Q: What does PBE+D3(BJ) give for P substituting for S in Sb2SSeTe (R3m) (under -1.5% of biaxial strain in the (0001) plane, 1 in 7)?
A: The length of lattice vector a is 3.997 Å, the unit-cell edge length c is 28.59 Å, the mean dopant–neighbour distance over the 6 closest atoms is 2.805 Å and the per-atom volume change ΔV/V_0 is -0.369 %.

Q: What does r2SCAN give for a sheet of BiSbTe3 (P21/m) (1 layer)?
A: The E_vac − E_CBM is 4.16 eV.